hybrid DFT (HSE06) gives a substitutional F impurity at the O site (F_{O}) in tetragonal Ba3ZnON2 (P4/mmm, #123) (remark: further charges may be stable) a transition level above valence band (+1/0) of 1.29 eV and a transition level below conduction band (+1/0) of 0.00 eV.

r2SCAN with HSE06 band edges predicts that a substitutional Mg impurity at the Cu site (Mg_{Cu}) in wurtzite-stannite Cu2HgSiS4 (remark: further charges may be stable) has a transition level above valence band (+1/0) of 1.62 eV and a transition level below conduction band (+1/0) of 0.02 eV.